Calculated properties

We ran r2SCAN+D3(BJ) on Sn4N4At3Br [Fmm2, #42] and found that its lowest optical phonon frequency at Γ (imaginary shown as negative) is 32.57 cm⁻¹.

We ran DFT-HSE06 on ThOsH6 [R-3m, #166] and found that its lowest optical phonon frequency at Γ (imaginary shown as negative) is 61.64 cm⁻¹.

When Cu3AgCl4 [I-42m, #121] (+1.6% biaxial strain in the (001) plane) is calculated with DFT-HSE06, the lowest optical phonon frequency at Γ (imaginary shown as negative) is 36.59 cm⁻¹.

When Ti3Mo2Ge3C8 [P3m1, #156] is calculated with DFT-r2SCAN, the lowest optical phonon frequency at Γ (imaginary shown as negative) is 36.96 cm⁻¹.

We ran HSE06+D3 on beryllium selenide [P4/nmm, #129] (-0.5% uniaxial strain along [100]) and found that its lowest optical phonon frequency at Γ (imaginary shown as negative) is 136.9 cm⁻¹.

When Cr3Si-type Nb3Rh (-1% uniaxial strain along [110]) is calculated with DFT-r2SCAN, the lowest optical phonon frequency at Γ (imaginary shown as negative) is 108.8 cm⁻¹.

When Ag8Al [I4/mmm, #139] (-3% biaxial strain in the (110) plane) is calculated with DFT-r2SCAN, the lowest optical phonon frequency at Γ (imaginary shown as negative) is 83.07 cm⁻¹.

We ran DFT-HSE06 on Ru4Al3Ge [P4/mmm, #123] (on the lattice of Fe4Al3Ge) (remark: doubtful: a control may not isolate what it is meant to, or may not be quite as described) and found that its lowest optical phonon frequency at Γ (imaginary shown as negative) is 115.9 cm⁻¹.

When spinel cadmium gallate is calculated with DFT-r2SCAN, the lowest optical phonon frequency at Γ (imaginary shown as negative) is 132.9 cm⁻¹, the orientation-averaged phonon thermal conductivity at 300 K is 11.44 W/(m·K) and the κl,avg (300 K, no isotope scattering) is 11.55 W/(m·K).

We ran DFT-r2SCAN on CdInAlSe3Te [P1, #1] (+3.6% uniaxial strain along [100], other dimensions held) and found that its lowest optical phonon frequency at Γ (imaginary shown as negative) is 55.16 cm⁻¹, its direction-averaged optical dielectric constant is 6.391 and its n∞ (orientational average) is 2.528.

When Ti3Nb3C4N2 [P4mm, #99] is calculated with PET-OMAD-S (machine-learned potential), the lowest optical phonon frequency at Γ (imaginary shown as negative) is 102.8 cm⁻¹.

We ran DFT-PBEsol on Si2S3O [C2, #5] (+3% biaxial strain in the (010) plane) and found that its lowest optical phonon frequency at Γ (imaginary shown as negative) is 95.62 cm⁻¹.

We ran rVV10 on ZrTiGeS6 [P3m1, #156] and found that its lowest optical phonon frequency at Γ (imaginary shown as negative) is 26.82 cm⁻¹.

We ran vdW-DF3-opt2 on β-krypton difluoride and found that its lowest optical phonon frequency at Γ (imaginary shown as negative) is 40.49 cm⁻¹.

When BaIr2Cu [R3m, #160] (-2.4% biaxial strain in the (0001) plane) is calculated with PET-OMat-S (machine-learned potential), the lowest optical phonon frequency at Γ (imaginary shown as negative) is 57.31 cm⁻¹.

We ran DFT-r2SCAN on CdIn2SiO6 [R-3, #148] and found that its lowest optical phonon frequency at Γ (imaginary shown as negative) is 101.3 cm⁻¹, its orientation-averaged phonon thermal conductivity at 300 K is 6.554 W/(m·K), its κL perpendicular to c at 300 K is 6.225 W/(m·K), its κph ∥ c at 300 K is 7.213 W/(m·K) and its κl,avg (300 K, no isotope scattering) is 6.582 W/(m·K).

When PtNO2F6 [Cmmm, #65] (at 2 GPa) is calculated with rVV10, the lowest optical phonon frequency at Γ (imaginary shown as negative) is -36.84 cm⁻¹.

We ran DFT-PBEsol on YCuHfS4 [Imma] and found that its lowest optical phonon frequency at Γ (imaginary shown as negative) is 49.88 cm⁻¹.

When MgZnAl [Imma, #74] is calculated with DFT-PBEsol, the lowest optical phonon frequency at Γ (imaginary shown as negative) is 75.23 cm⁻¹, the λep is 0.510 and the electron mean free path (EMFP) at 300 K is 10.16 nm.

In experiments on unstrained ZnO (P63mc), the thermal conductivity is 54 W/(m K) (single crystal, along c, 300 K). In experiments on unstrained ZnO (wurtzite, P63mc), the thermal conductivity is 0.54 W/(cm K), or 54 W/(m K) (approximate value) and the thermal conductivity is 60 W/(m K) (in the basal plane). When zinc oxide (-0.5% uniaxial strain along [1-100]) is calculated with DFT-r2SCAN, the lowest optical phonon frequency at Γ (imaginary shown as negative) is 91.26 cm⁻¹, the orientation-averaged phonon thermal conductivity at 300 K is 49.55 W/(m·K), the κL perpendicular to c at 300 K is 47.75 W/(m·K), the κph ∥ c at 300 K is 53.16 W/(m·K) and the κl,avg (300 K, no isotope scattering) is 55.17 W/(m·K).

When Hg3As2I2 [C2/m, #12] (at 1 GPa) is calculated with MACE-MPA-0+D3(BJ) (machine-learned potential), the lowest optical phonon frequency at Γ (imaginary shown as negative) is 30.04 cm⁻¹.

When RbK2ReO4 [I-4, #82] (-1.6% biaxial strain in the (001) plane) is calculated with LC-ωPBE, the lowest optical phonon frequency at Γ (imaginary shown as negative) is 69.43 cm⁻¹.

When Ti3Ga5 [Pmmm, #47] is calculated with DFT-r2SCAN, the lowest optical phonon frequency at Γ (imaginary shown as negative) is 107.0 cm⁻¹.

We ran DFT-r2SCAN on Pb3GeSe4 [P4/mmm] and found that its lowest optical phonon frequency at Γ (imaginary shown as negative) is -132.1 cm⁻¹.